Computed values

amorphous Si$_{50}$Se$_{40}$Ge$_{10}$ was studied in r2SCAN with HSE06's shift (remark: a learned potential made the glass), where its refractive index n at λ = 1550 nm equals 2.898.

Within r2SCAN with HSE06's shift, amorphous Ge$_{17}$Sb$_{27}$Te$_{50}$Se$_6$ (at.%) (remark: a learned potential made the glass) is found to have a refractive index n at λ = 1550 nm of 4.561.

amorphous As$_{42}$Te$_{58}$ (at.%) was studied in r2SCAN with HSE06's shift (remark: a learned potential made the glass), where its refractive index n at λ = 1550 nm equals 4.559.

Within r2SCAN with HSE06's shift, amorphous Ge$_{27}$Sb$_{26}$Se$_{28}$S$_{19}$ (at.%) (remark: a learned potential made the glass) is found to have a refractive index n at λ = 1550 nm of 3.897.

amorphous In$_{17}$Sb$_{12}$Te$_{63}$Se$_8$ (at.%) was studied in r2SCAN with HSE06's shift (remark: a learned potential made the glass), where its refractive index n at λ = 1550 nm equals 4.252.

Within r2SCAN with HSE06's shift, amorphous Ge32Sn14S54 (remark: a learned potential made the glass) is found to have a refractive index n at λ = 1550 nm of 2.890.

amorphous Ge$_{35}$As$_{30}$S$_{35}$ (at.%) was studied in r2SCAN with HSE06's shift (remark: a learned potential made the glass), where its refractive index n at λ = 1550 nm equals 3.366.

Within r2SCAN with HSE06's shift, amorphous Ga$_9$Te$_{69}$Se$_{22}$ (at.%) (remark: a learned potential made the glass) is found to have a refractive index n at λ = 1550 nm of 4.399.

amorphous Ge19Si16Sn15Te50 was studied in r2SCAN with HSE06's shift (remark: a learned potential made the glass), where its refractive index n at λ = 1550 nm equals 4.272.

Within r2SCAN with HSE06's shift, amorphous Ge$_{25}$As$_{14}$Te$_6$Se$_{55}$ (at.%) (remark: a learned potential made the glass) is found to have a refractive index n at λ = 1550 nm of 2.835.

amorphous Ge$_{16}$Te$_{42}$Se$_{29}$S$_{13}$ (at.%) was studied in r2SCAN with HSE06's shift (remark: a learned potential made the glass), where its refractive index n at λ = 1550 nm equals 3.422.

Within r2SCAN with HSE06's shift, amorphous Sb21Ge18Se61 (remark: a learned potential made the glass) is found to have a refractive index n at λ = 1550 nm of 2.899.